Calculated properties

We ran DD-r2SCANH with spin-orbit coupling on Bi3Lu3Sr2Ba4O18 (No. 8) and found that its excess of the least direct gap over the band gap by DD-r2SCANH is 0.07 eV.

We ran r2SCAN meta-GGA on Al3Ti5N (No. 193) and found that its largest atomic moment is 0.44 μB, its magnetisation is 0.00 T, its size of the spin polarisation at Fermi level is 0.00 % and its lead of parallel spins over the best other order is -6 meV per magnetic atom.

When Sc3InS6 (C2/c) (temperature: 900, bands: hse06, doping: 19) is calculated with Boltzmann transport at a constant relaxation time (r2SCAN's bands fitted to HSE06's, with spin-orbit coupling), the Seebeck coefficient with 10¹⁹ holes per cm³ at 900 K from the bands alone is 532 μV/K, the conductivity mass with 10¹⁹ holes per cm³ at 900 K is 1.39 mₑ, the complexity factor with 10¹⁹ holes per cm³ at 900 K is 1.8, the peak power factor with holes at 900 K for 10 fs is 42.7 μW/(cm K²), the peak power factor with holes at 900 K for 10 fs along the best axis is 69.5 μW/(cm K²) and the ratio of the best axis's peak power factor with holes at 900 K to the worst axis's at that doping is 3.7.

We ran at 0 K, r2SCAN on AgNd3SiSe7 (No. 173) and found that its largest clamped Pockels coefficient r is 0.96 pm/V, its clamped n³r over the permittivity along the field in the best direction is 1.27 pm/V and its largest clamped n³r is 20.5 pm/V.